With DFT-r2SCAN, we obtain for monoclinic indium orthotantalate a lattice thermal conductivity in its best direction at 300 K by the Boltzmann equation in r2SCAN of 16.03 W/(m K). With r²SCAN+rVV10, we obtain for TlBS2(10-11) [R-3c, #167] an ionization potential of 5.28 eV. With r²SCAN+U, we obtain for NiTi2O5 [C2/c] a shear modulus of 85 GPa and a Young's modulus of 223 GPa. With DFT-r2SCAN, we obtain for Zr3Nb2Ge3 [P63/mcm, #193] a phonon-limited resistivity at 300 K along the best direction in r2SCAN, with any correction for spin-orbit coupling of 33.00 μΩ cm.